Task: estimate the LAK ΔSCF on r2SCAN geometries result for a Zn atom (neighbours O at 1.99, 2.02, 2.06, 2.07 and 2.19 Å; nearest metal Ga at 2.63 Å) in amorphous InGaZnO4 of low density (5.24 g/cm³) (defect-free, quenched sample 5) (remark: not checked against measurements; a learned potential made the glass).
Answer: Zn 2p core-level shift (CLS) from the mean Zn binding energy in the pristine film -0.02 eV